DFT results

compound; case; theory; remark; result
a-C:H network whose H atomic fraction is 36% (represented by C₉₆H₅₄); one H2O molecule, in one cell's bottleneck window, ringed by 28 C atoms, centered 1.41 Å from the nearest glass atom before guest insertion, minimum H–C separation 1.91 Å; transition-state theory on r2SCAN+rVV10; "not checked against measurements; the glass is a bond-switching model; may hold only below about 10^3 Pa; for the intact gas, which may also react with the glass; uncertain by an order of magnitude or more; a real film may be far more permeable"; base-10 logarithm of the gas permeability of that cell in mol/(m·s·Pa) at 25 °C in the dilute limit -32.3
fluorine-doped silicate glass (SiOF) with 7 at% F (Si₃₆F₈O₆₈ supercell); one NH3 molecule, single-cell bottleneck in a ring containing 8 silicon and 8 oxygen atoms, center-to-nearest-atom distance 1.71 Å in the pristine glass, closest approach 2.15 Å between H and O; transition-state theory on r2SCAN+rVV10; "not checked against measurements; the glass is a bond-switching model; a lower path may be missing; uncertain by an order of magnitude or more; a real film may be far more permeable"; "base-10 logarithm of the gas permeability of that cell in mol/(m·s·Pa) at 200 °C in the dilute limit -21.4; base-10 logarithm of the gas permeability of that cell in mol/(m·s·Pa) at 400 °C in the dilute limit -19.6; base-10 logarithm of the gas permeability of that cell in mol/(m·s·Pa) at 900 °C in the dilute limit -17.6"
Al₂O₃ glass; one H2 molecule, single-cell bottleneck in a ring containing 4 aluminum and 4 oxygen atoms, center-to-nearest-atom distance 1.88 Å in the pristine glass, closest approach 1.99 Å between H and O; transition-state theory on r2SCAN+rVV10; "not checked against measurements; a learned potential made the glass; uncertain by an order of magnitude or more; a real film may be far more permeable"; "base-10 logarithm of the gas permeability of that cell in mol/(m·s·Pa) at 25 °C in the dilute limit -50.8; base-10 logarithm of the gas permeability of that cell in mol/(m·s·Pa) at 200 °C in the dilute limit -37.1; base-10 logarithm of the gas permeability of that cell in mol/(m·s·Pa) at 400 °C in the dilute limit -30.2"
ZrO₂ glass; one Ar atom; transition-state theory on r2SCAN on r2SCAN+rVV10 geometries; "not checked against measurements; a learned potential made the glass; uncertain by an order of magnitude or more; a real film may be far more permeable; in some cells a lower path may be missing, or what the saddle joins is unconfirmed, or the barrier is only a lower bound for its path"; "log10 of the permeability coefficient in mol/(m·s·Pa) at infinite dilution and 25 °C, median over 5 simulation cells -109.6; log10 of the permeability coefficient in mol/(m·s·Pa) at infinite dilution and 200 °C, median over 5 simulation cells -74.5; log10 of the permeability coefficient in mol/(m·s·Pa) at infinite dilution and 400 °C, median over 5 simulation cells -56.6"
amorphous hydrogenated silicon-rich nitride (SiN:H) with 13 atomic percent hydrogen (simulation cell Si₅₂N₅₆H₁₆); one H2O molecule; transition-state theory on r2SCAN on r2SCAN+rVV10 geometries; "not checked against measurements; the glass is a bond-switching model; may hold only below about 10^4 Pa; for the intact gas, which may also react with the glass; may be too low, as a cell with no path isn't counted; uncertain by an order of magnitude or more; a real film may be far more permeable"; log10 of the permeability in mol/(m s Pa) (dilute gas, 25 °C, median from one cell) -91.8
amorphous sp²-bonded BN; one Ne atom; transition-state theory on rev-vdW-DF2 on r2SCAN+rVV10 geometries; "not checked against measurements; the glass is a bond-switching model; uncertain by an order of magnitude or more; a real film may be far more permeable"; "log10 of the permeability coefficient in mol/(m·s·Pa) at infinite dilution and 25 °C, median over 5 simulation cells -40.2; log10 of the permeability coefficient in mol/(m·s·Pa) at infinite dilution and 200 °C, median over 5 simulation cells -30.5; log10 of the permeability coefficient in mol/(m·s·Pa) at infinite dilution and 400 °C, median over 5 simulation cells -25.6"
amorphous SiO₂ (low density); one HCl molecule, single-cell bottleneck in a ring containing 8 silicon and 8 oxygen atoms, center-to-nearest-atom distance 2.79 Å in the pristine glass, closest approach 1.77 Å between H and O; transition-state theory on r2SCAN+rVV10; "not checked against measurements; the glass is a bond-switching model; may hold only below about 10^5 Pa; the top is approximate, as no saddle converged; uncertain by an order of magnitude or more; a real film may be far more permeable"; base-10 logarithm of the gas permeability of that cell in mol/(m·s·Pa) at 25 °C in the dilute limit -14.5
porous OSG (SiCOH) network of composition Si₂₇C₁₈O₄₅H₅₄ with three Si atoms for every two methyl groups; one NH3 molecule, at the bottleneck of one simulation cell, centered 2.69 Å from the nearest atom of the unperturbed glass, shortest guest–host contact H···O 2.36 Å; transition-state theory on r2SCAN+rVV10; "not checked against measurements; the glass is a bond-switching model; the top is approximate, as no saddle converged; uncertain by an order of magnitude or more; a real film may be far more permeable"; "base-10 logarithm of the gas permeability of that cell in mol/(m·s·Pa) at 25 °C in the dilute limit -9.9; base-10 logarithm of the gas permeability of that cell in mol/(m·s·Pa) at 200 °C in the dilute limit -11.2; base-10 logarithm of the gas permeability of that cell in mol/(m·s·Pa) at 400 °C in the dilute limit -11.7"
Si₃₂P₄O₇₄ model of phosphosilicate glass with one phosphorus atom per eight silicon atoms; one CO2 molecule; transition-state theory on r2SCAN+rVV10; "not checked against measurements; the glass is a bond-switching model; uncertain by an order of magnitude or more; a real film may be far more permeable; in some cells what the saddle joins is unconfirmed, or the barrier is only a lower bound for its path"; "log10 of the permeability coefficient in mol/(m·s·Pa) at infinite dilution and 200 °C, median over 5 simulation cells -23.4; log10 of the permeability coefficient in mol/(m·s·Pa) at infinite dilution and 400 °C, median over 5 simulation cells -21.1; log10 of the permeability coefficient in mol/(m·s·Pa) at infinite dilution and 900 °C, median over 5 simulation cells -18.7"
hydrogenated amorphous silicon carbonitride (SiCN:H) with 39% H (modelled as Si36N22C28H54); one Kr atom, at one cell's bottleneck, centred 2 Å from the nearest atom of the undisturbed glass, closest contact Kr to H 2.26 Å; transition-state theory on r2SCAN+rVV10; "not checked against measurements; the glass is a bond-switching model; uncertain by an order of magnitude or more; a real film may be far more permeable"; "base-10 logarithm of the gas permeability of that cell in mol/(m·s·Pa) at 25 °C in the dilute limit -30.1; base-10 logarithm of the gas permeability of that cell in mol/(m·s·Pa) at 200 °C in the dilute limit -24.3; base-10 logarithm of the gas permeability of that cell in mol/(m·s·Pa) at 400 °C in the dilute limit -21.3"
amorphous SiO₂ network averaging 1/6 OH group per Si atom (model stoichiometry Si₃₆O₇₅H₆); one H2 molecule, single-cell bottleneck in a ring containing 11 silicon and 11 oxygen atoms, center-to-nearest-atom distance 2.32 Å in the pristine glass, closest approach 2.25 Å between H and O; transition-state theory on r2SCAN+rVV10; "not checked against measurements; the glass is a bond-switching model; uncertain by an order of magnitude or more; a real film may be far more permeable"; "base-10 logarithm of the gas permeability of that cell in mol/(m·s·Pa) at 25 °C in the dilute limit -17.7; base-10 logarithm of the gas permeability of that cell in mol/(m·s·Pa) at 200 °C in the dilute limit -15.7; base-10 logarithm of the gas permeability of that cell in mol/(m·s·Pa) at 400 °C in the dilute limit -14.7"
amorphous silicon oxycarbide with 9% C and no H (modelled as Si42C10O64); one triplet O2 molecule; transition-state theory on r2SCAN+rVV10; "not checked against measurements; the glass is a bond-switching model; the search can miss sites where the gas takes an electron or reacts; uncertain by an order of magnitude or more; a real film may be far more permeable; in some cells the barrier is only a lower bound for its path"; "log10 of the permeability coefficient in mol/(m·s·Pa) at infinite dilution and 25 °C, median over 5 simulation cells -21.1; log10 of the permeability coefficient in mol/(m·s·Pa) at infinite dilution and 200 °C, median over 5 simulation cells -18.9; log10 of the permeability coefficient in mol/(m·s·Pa) at infinite dilution and 400 °C, median over 5 simulation cells -17.7; log10 of the permeability coefficient in mol/(m·s·Pa) at infinite dilution and 900 °C, median over 5 simulation cells -16.3"
Si₂₈B₂₄N₅₄C₈H₁₀ model of amorphous SiBCN with 8 at.% hydrogen; one CH4 molecule; transition-state theory on rev-vdW-DF2 on r2SCAN+rVV10 geometries; "not checked against measurements; the glass is a bond-switching model; may hold only below about 10^5 Pa; for the intact gas, which may also react with the glass; uncertain by an order of magnitude or more; a real film may be far more permeable"; log10 of the permeability coefficient in mol/(m·s·Pa) at infinite dilution and 25 °C, median over 5 simulation cells -53.0
amorphous organosilicate dielectric (SiCOH) averaging 0.33 methyl groups per silicon atom (simulated as Si₃₀C₁₀O₅₅H₃₀); one NH3 molecule, at the bottleneck of one simulation cell, centered 2.13 Å from the nearest atom of the unperturbed glass, shortest guest–host contact H···O 1.85 Å; transition-state theory on r2SCAN+rVV10; "not checked against measurements; the glass is a bond-switching model; may hold only below about 10^5 Pa; what the saddle joins is unconfirmed; a lower path may be missing; the top is approximate, as no saddle converged; uncertain by an order of magnitude or more; a real film may be far more permeable"; base-10 logarithm of the gas permeability of that cell in mol/(m·s·Pa) at 25 °C in the dilute limit -18.0
amorphous Si2N2O; one H2O molecule; transition-state theory on PBE0-D3(BJ) on r2SCAN+rVV10 geometries; "not checked against measurements; a learned potential made the glass; for the intact gas, which may also react with the glass; uncertain by an order of magnitude or more; a real film may be far more permeable; in some cells the gas reacts beyond the saddle"; "log10 of the permeability coefficient in mol/(m·s·Pa) at infinite dilution and 200 °C, median over 5 simulation cells -45.7; log10 of the permeability coefficient in mol/(m·s·Pa) at infinite dilution and 400 °C, median over 5 simulation cells -37.1; log10 of the permeability coefficient in mol/(m·s·Pa) at infinite dilution and 900 °C, median over 5 simulation cells -28.2"
organosilicate glass (SiCOH) with one methyl group to each Si (modelled as Si22C22O33H66); one HCl molecule, at one cell's bottleneck, centred 1.96 Å from the nearest atom of the undisturbed glass, closest contact H to O 1.68 Å; transition-state theory on r2SCAN+rVV10; "not checked against measurements; the glass is a bond-switching model; may hold only below about 10^5 Pa; one of the path's saddles is unconfirmed, so the barrier may be too low; a lower path may be missing; uncertain by an order of magnitude or more; a real film may be far more permeable"; base-10 logarithm of the gas permeability of that cell in mol/(m·s·Pa) at 25 °C in the dilute limit -16.5